Simulation summary

Task: estimate the r2SCAN+rVV10 result for a C atom (in a molecule with no bond to the surface; bonded to 2 O and C) of intact adsorbed EtCOOH on OH/H-terminated Si(100)-(2×1) (one of each per dimer, all OH on the same side of the dimer row) (adsorption density 0.85 nm⁻²) (remark: the surface is metastable, as it has a lower form; at best metastable, as a reacted form is lower).
Answer: minimum C–O bond length 1.22 Å, longest C–O bond length 1.32 Å, d_C-C 1.50 Å and height h above the top non-H atom of the adsorbate-free slab 1.3 Å

Q: What does r2SCAN+rVV10 give for a C atom (bonded to 2 O and C) of intact adsorbed CF3COOH on bare anatase TiO2(101) (coverage 0.86 per nm²)?
A: The minimum C–O bond length is 1.23 Å, the longest C–O bond length is 1.28 Å, the d_C-C is 1.55 Å and the height h above the top non-H atom of the adsorbate-free slab is 1.9 Å.